Cs3RbFe2O5 (C2/c) was studied in PBE+U, where its cell volume per atom equals 23.1 Å3/atom.
Within AM05, TiMoN2 (P-3m1) (at a pressure of 7.5 GPa) is found to have a calculated band gap Eg of 0.00 eV.